DFT results

amorphous SiOC (9 at.% C, no H, modeled as Si42C10O64), reaction Si-O + HBr → Si-Br + H-O of one molecule with one Si-O bond, at one 1.67 Å bond picked as typical, with the attacked Si bonded to 3 O and 1 C, and the leaving O to 2 Si at an angle of 131° to the bond | r2SCAN+rVV10 (remark: not checked against measurements; the glass is a bond-switching model) | energy of the unreacted molecule adjacent to the bond vs. the isolated molecule and guest-free glass: -0.54 eV